Simulation summary

According to GGA-PBEsol, a neutral Si-site vacancy (V_Si) in hexagonal Cu1 Ga2 N4 Si1 in P-6m2, No. 187 (32-site supercell) has a mean outward displacement of first-shell atoms from the defect site of 0.377 Å and a largest atomic shift in the host crystal of 0.762 Å.
According to GGA-PBE, tetragonal Co1 O4 Sb1 in I-4m2, No. 119 has a N(E) within ~0.2 eV of E_F of 0.368 states/eV per atom and a spin polarisation of the electronic states near the Fermi level of -52.13 %.
According to vdW-DF-C09, a neutral H interstitial in MoTaS4 in P-6m2 (24-atom cell) has a N(E) within ~0.4 eV of E_F of 0.218 states/eV per atom.
According to SevenNet-l3i5 (machine-learned potential), Sr2RuSnO6 in I4/m (remark: not the ground state) has a formation energy of -1.95 eV atom⁻¹.
According to GGA-PBEsol, the (0001) surface of rhombohedral Ge1 Sn1 in R-3m, No. 166 (H-terminated 7.1 Å slab) has a γ (relative to bulk and molecular H2) of 0.414 J m-2.
At the DFT-LDA level, the (11-20) surface of rhombohedral sodium yttrium fluoride (NaYF4) in R-3m, No. 166 (d_slab = 5.7 Å) shows a calculated E_g of 5.99 eV.
According to r²SCAN, the (100) surface of Nb2S5 in C2 (15.6 Å film) has a conduction band minimum below the vacuum level of 5.73 eV.
According to HSE06@PBE, the (0001) surface of rhombohedral Al1 Ga1 O3 in R-3, No. 148 (d_slab = 4.4 Å) has a valence band maximum below the vacuum level of 7.20 eV.
According to GGA-PBE, the (11-20) surface of hexagonal In1 S2 Ta1 in P-6m2, No. 187 (d_slab = 8.2 Å) has a work function Φ of 4.09 eV.
According to GGA-PBEsol, hexagonal C1 In1 Nb1 Sc1 in P63mc, No. 186 (remark: doubtful: it includes the strain energy of another functional's geometry) has a formation energy of -0.63 eV atom⁻¹.
Experiment gives SnO2 (P42/mnm) an electron affinity of 4.8 eV. According to HSE, the (0001) surface of trigonal tin dioxide (SnO2) in P3121, No. 152 (d_slab = 8.3 Å) has a conduction band minimum below the vacuum level of 5.24 eV.
At the DFT-LDA level, the (11-20) surface of rhombohedral Al1 N4 Sc2 Y1 in R3m, No. 160 (d_slab = 6.3 Å) shows a mean NN distance of 1.996 Å, a geometric slab thickness excluding atomic radii of 5.208 Å and a shortest nearest-neighbor distance of 1.839 Å.